When the reaction cyclo[C(CH(CH3)2)CHCH2C(CH3)CHCH]* → cymene* + H* on Ru(10-11) (cymene: p-cymene) is calculated with rev-vdW-DF2 (remark: not checked against measurements), the ΔE of reaction with adsorbates at infinite separation is -0.78 eV.